compound	case	functional	remark	XPS chemical shift ΔEb of the Ga 2p level relative to its mean in the defect-free film [eV]
low-density amorphous InGaZnO4 (4.75 g/cm³)	Ga atom (neighbours O at 1.81, 1.82 and 1.92 Å; H at 1.65 Å; nearest metal In at 3.14 Å; 1.65 Å from the defect) at an O vacancy holding one H (charge +1; as H on metal; the missing O was bonded to 2 In and 1 Ga; nearest metals Ga at 1.7 Å, In at 2.0 Å, In at 2.4 Å, Ga at 3.3 Å and Zn at 3.8 Å)	r2SCAN ΔSCF	not checked against measurements; a learned potential made the glass; without the cell's charged background, about 0.2 eV higher per unit of positive charge	0.44